Simulation summary

SiO₂ on strained Si₀.₇₅Ge₀.₂₅(001), lattice-matched in-plane to Si, Si dangling bond (backed by two Si and one Ge, a model of the Pb1 centre) near the interface, 1.0 Å into the Si0.75Ge0.25 from interface 1, total charge +1, reaction: Si-F → bare Si + F in a nearby bond
functional: DFT (r2SCAN)
remark: one path at one site in one model; the bonds that change differ from those named; not checked against measurements
transition-state energy relative to the neutral passivated site and a hole at the Si₀.₇₅Ge₀.₂₅ valence-band maximum: 2.47 eV